Simulation summary

Calculations on CaCdO2 (space group R-3m) with DFT (LDA) yield a formation energy of -2.31 eV per atom.

Calculations on KSnS3 (space group P-1) with DFT (PBEsol) yield a formation energy of -0.71 eV per atom.